First-principles data

GaS₅ScSr₂ [Cmc2₁], Sr_{Sc}, in the growth that favours it most
functional: r2SCAN with HSE06 band edges
remark: further charges may be stable
formation energy with Fermi level at valence band top (charge +1): 1.91 eV
formation energy with Fermi level at valence band top (charge 0): 1.69 eV
formation energy with Fermi level at valence band top (charge -1): 2.24 eV

CuS₇SnTb₃ [P6₃], Ni_{Sn}, in the growth that favours it most
functional: r2SCAN with HSE06 band edges
remark: further charges may be stable
formation energy with Fermi level at valence band top (charge +2): 2.77 eV
formation energy with Fermi level at valence band top (charge 0): 2.74 eV
formation energy with Fermi level at valence band top (charge -1): 3.08 eV
formation energy with Fermi level at valence band top (charge -2): 4.27 eV
formation energy with Fermi level at valence band top (charge -3): 6.77 eV
formation energy with Fermi level at valence band top (charge -4): 9.03 eV